Computed values

Task: estimate the transition-state theory on r²SCAN+rVV10 result for the reaction N-H* + MoOCl4 → N-MoOCl3* + HCl on AlN(0001) with 3/4 ML NH₂ and 1/4 ML NH₃ on the top-layer Al atoms (1.00 nm² supercell, gas pressure 10 Pa) (remark: not checked against measurements; other bonds change too; the adsorbed by-product has given its proton to another atom; the polar slab has an unscreened field).
Answer: EA (Arrhenius) for volatile product desorption at 250 °C 0.40 eV, log10(ν_des / s⁻¹) of the gaseous product at 250 °C 16.4 and 250 °C desorption rate constant of the gaseous product, as log10(k/s⁻¹) 12.6

Task: estimate the CCSD(T)//ωB97X-D3(BJ) result for electron-impact ion-pair formation from gas-phase CrOF₂ giving CrOF⁺ and F⁻ (remark: not checked against measurements; some of this molecule's thresholds have a large triples correction; spin-contaminated).
Answer: thermochemical threshold at 0 K 11.05 eV

Task: estimate the HSE06 + a hydrogenic model with r²SCAN's band mass result for yttrium on the tungsten site (Y_W) in tungstenite (WS₂) [P6₃/mmc, no. 194] (remark: not checked against measurements).
Answer: acceptor ionization energy (0/-) 0.09 eV and transition level ε(0/-) measured down from the CBM 1.50 eV

Task: estimate the rev-vdW-DF2 result for MoOBr₄/β-Mo₂N(001) (mixed Mo/N termination) (remark: this method missed its lab check).
Answer: adsorption energy E_ads (negative = bound) -6.46 eV and ΔEf [Mo(s), HBr(g), H₂O(g), H₂(g) reference] -7.50 eV

Q: What does rev-vdW-DF2//r²SCAN+rVV10 give for the reaction HCl(g) → HCl(surface, split or whole) on initially bare Si0.5Ge0.5(100), with buckled dimers (p(2×2)), after adsorbing 4.9 HCl per nm² (1.23 nm² slab cell) (remark: r2SCAN+rVV10 missed its lab check on metals; a rebuilt layer, which a real surface needn't reach; one random arrangement of the alloy)?
A: The coverage-averaged reaction energy, 0 → this coverage is -1.75 eV and the mean energy of reaction for raising the coverage from 3.3 per nm² to this value is -0.88 eV.

Q: What does rev-vdW-DF2 give for SiF₃I on Si-terminated CoSi₂(111) (remark: this method missed its lab check)?
A: The adsorption energy E_ads (negative = bound) is -0.33 eV and the E_f (vs. HF(g), SiH₄(g), HI(g), H₂(g)) is -4.75 eV.

Task: estimate the LDA + Kubo-Greenwood on PBEsol geometries result for random vacancies on the Mo sublattice of Mo₃Si [Pm-3n, no. 223] (c = 3.1/100 per lattice site, or 4% relative to Mo sites only, static ions, directional average) (remark: not checked against measurements).
Answer: residual resistivity ρ0 63.7 micro-ohm cm and residual resistivity per unit defect concentration 20 μΩ cm per % of sites

Q: What does LAK on r²SCAN geometries give for a Zn atom (bonded to 4 O; 3.74 Å from the defect) at an O vacancy holding two H (charge 0; as two H on metals; the missing O was bonded to 4 Zn; nearest metals Zn at 1.7 Å, Zn at 1.8 Å, Zn at 2.8 Å, Zn at 2.9 Å and Zn at 3.7 Å) in amorphous Ga-Zn-O with Ga:Zn = 1:5 (remark: such values missed their lab check; a learned potential made the glass; the sign means little, as η is near 1)?
A: The zinc-67 quadrupolar coupling C_Q is -21.2 MHz.

Task: estimate the r²SCAN+rVV10 result for free-standing defect-free h-BN monolayer with one Rh adatom, at 6% biaxial tensile strain (remark: this method missed its lab check).
Answer: E_bind at the most favourable binding site, free-atom reference, positive when bound 1.49 eV, transition-state energy relative to the isolated atom, for passage through the sheet 1.80 eV, energy at the most stable site relative to bulk Rh 4.30 eV and ETS for penetration vs. bulk Rh 7.58 eV

Q: What does PBE0-D3(BJ)//ωB97X-D3(BJ) give for the fragmentation of TaF into tantalum and fluorine atoms in the vapor phase (remark: not checked against measurements; includes a large, rough spin-orbit shift; an atom's spin-orbit lowering may be too small)?
A: The bond dissociation energy at 0 K is 5.88 eV.

Task: estimate the scalar-relativistic LDA result for an isolated pair of neutral Ti and Ba atoms (lowest electronic state found, relative to the separate atoms) (remark: not checked against measurements).
Answer: interatomic potential at 0.7 Å 626.8 eV, interatomic potential at 0.8 Å 394.2 eV, interatomic potential at 0.9 Å 258.3 eV, interatomic potential at 1 Å 169.5 eV, interatomic potential at 1.1 Å 110.5 eV and interatomic potential at 1.2 Å 73.51 eV

Q: What does PBEsol on HSE06 geometries give for nitrogen on the oxygen site neighboring aluminum on the gallium site (N_O–Al_Ga) in InGaZnO₄ [P2/m, no. 10] (Ga and Zn ordered in rows, charge +2, spin 1/2, on the O site with 2 Ga and 2 Zn at a mean 1.99 Å, about Cs symmetry, nucleus: Al with 4 O at 1.76 to 2.04 Å and 1 N at 1.85 Å, part of the defect, 1.85 Å from the atom with the most spin)?
A: The N↑ − N↓ in the atom's Voronoi cell is 0.002 electrons.

Q: What does LAK on r²SCAN geometries give for an O atom (bonded to 2 In and 1 Ga at 1.83 to 2.38 Å) in non-crystalline In–Ga–Zn oxide with [In]:[Ga]:[Zn] = 5:1:3 (no defects, quench #2) (remark: such values missed their lab check; a learned potential made the glass)?
A: The ¹⁷O NMR quadrupolar coupling parameter C_Q is 4.25 MHz.

Task: estimate the PBEsol result for the gold–vacancy pair moving on the tantalum sublattice in Ta [Im-3m, no. 229] (path: the lowest for long-range travel) (remark: this method missed its lab check).
Answer: ΔP_min, lowest principal value of the transition-state elastic dipole tensor less the orientational average of the ground-state one (P > 0 for expansion) -0.4 eV, second-largest eigenvalue of the migration dipole tensor P_sad − ⟨Pgs⟩, ground state averaged over its orientations, positive sign for dilation 3.8 eV and highest principal value of the activation elastic dipole tensor (saddle point minus orientation-averaged ground state, positive for expansion) 3.8 eV

Task: estimate the r²SCAN+rVV10//rev-vdW-DF2 result for Rh(CO)₂(acac) adsorbed on the (211) facet of Rh (acac: acetylacetonate) (remark: the same calculation in rev-vdW-DF2 missed its lab check on binding energies; some starts fell apart, so it may be short-lived; the slab's lower magnetic state isn't used).
Answer: adsorption Gibbs free energy ΔG_ads(T, p) at T = 200 °C and p = 10 Pa, harmonic approximation -3.40 eV, adsorption Gibbs free energy ΔG_ads(T, p) at T = 300 °C and p = 10 Pa, harmonic approximation -3.11 eV and adsorption Gibbs free energy ΔG_ads(T, p) at T = 400 °C and p = 10 Pa, harmonic approximation -2.82 eV

Task: estimate the r²SCAN molecular dynamics result for the recoil ejection of OH from the surface of α-quartz SiO2(0001) with 9.7 geminal silanols per nm² (single trajectory, recoil energy 8.136 eV, whole OH group kicked along the outward surface normal, 1 O–Si bond to the surface, group's O atom 0.01 Å below the topmost atom, 1.44 nm² cell, 0 K).
Answer: maximum atomic displacement in the slab as the OH clears the surface 0.85 Å